HSE12 predicts that tetragonal Sc2Rh2TeS (P-4m2) has a computed E_g of 0.6 eV. r2SCAN+D3(BJ) predicts that orthorhombic CaZn2GaAl (F222) has a computed E_g of 0.0 eV.